PBE0-D3(BJ)//ωB97X-D3(BJ) predicts that the gas-phase silylation Mo(CH2CHCH2)Cp(CO)2 + Si2H6 → Mo(SiH3)Cp(CO)2 + SiH3CH2CHCH2 (remark: not checked against measurements) has a ΔH_rxn at 298 K of 48.7 kJ/mol.

r²SCAN-D4//PBE0-D3(BJ) predicts that the gas-phase reaction TiBr3 → TiBr2 + Br (remark: not checked against measurements) has an enthalpy of reaction at 298 K of 386.3 kJ/mol.

rev-vdW-DF2//PBE0-D3(BJ) gives the gas-phase reaction Al(N(CH3)2)3 → Al(N(CH3)2)2 + N(CH3)2 (remark: not checked against measurements) an enthalpy of reaction at 298 K of 358.6 kJ/mol.

ωB97M-V//PBE0-D3(BJ) gives the gas-phase reaction Ge(NEt2)2 → GeH(NEt2) + EtN=CHMe (remark: not checked against measurements) an enthalpy of reaction at 298 K of 112.0 kJ/mol, a reaction Gibbs energy, ΔrG, at T = 298 K and p = 1 bar of 53 kJ/mol, a reaction Gibbs energy, ΔrG, at T = 500 K and p = 1 bar of 11 kJ/mol and a reaction Gibbs energy, ΔrG, at T = 700 K and p = 1 bar of -32 kJ/mol.

PW6B95-D3(BJ)//ωB97X-D3(BJ) predicts that the gas-phase abstraction Ir(EtCp)(cod) + OH → Ir(cyclo[C(CH2CH2)CHCHCHCH])(cod) + H2O (cod: 1,5-cyclooctadiene) (remark: the same calculation in ωB97M-V missed its lab check on transition metals' reaction enthalpies) has a ΔH_rxn at 298 K of -65.8 kJ/mol.

r²SCAN-D4//PBE0-D3(BJ) gives the gas-phase reaction SiMe(NMe2)3 + H2O → SiMe(NMe2)2(OH) + HNMe2 (remark: not checked against measurements) an enthalpy of reaction at 298 K of -47.5 kJ/mol.

r²SCAN-D4//PBE0-D3(BJ) gives the gas-phase reaction LaEt3 + NH3 → LaEt2(NH2) + C2H6 (remark: not checked against measurements) an enthalpy of reaction at 298 K of -107.9 kJ/mol.

PBE0-D3(BJ) predicts that the gas-phase reaction GeH3(NEtMe) → GeH3(NHMe) + C2H4 (remark: not checked against measurements) has an enthalpy of reaction at 298 K of 90.4 kJ/mol and a ΔS_rxn at 298 K and 1 bar of 163 J/(mol K).

CCSD(T)//PBE0-D3(BJ) gives the gas-phase reaction TeH(SiH3) → Te + SiH4 (remark: not checked against measurements; spin-orbit coupling is treated only roughly) an enthalpy of reaction at 298 K of 150.5 kJ/mol.

optB88-vdW//PBE0-D3(BJ) gives the gas-phase reaction Zn(C2H5)(dmap) → Zn(C2H5)(CH3) + CH3N(CH3)CH2CHO (dmap: 1-dimethylamino-2-propoxide) (remark: not checked against measurements) an enthalpy of reaction at 298 K of 143.5 kJ/mol.

ωB97M(2)//PBE0-D3(BJ) gives the gas-phase reaction TeH(OH) → Te + H2O (remark: not checked against measurements; spin-orbit coupling is treated only roughly) an enthalpy of reaction at 298 K of 36.0 kJ/mol.

PW6B95-D3(BJ)//ωB97X-D3(BJ) gives the ligand-exchange pathway from MoOCl4 + Al(C2H5)3 to MoO(C2H5)Cl3 + Al(C2H5)2Cl in the gas phase (remark: not checked against measurements) a ΔH_rxn at 298 K of -105.0 kJ/mol.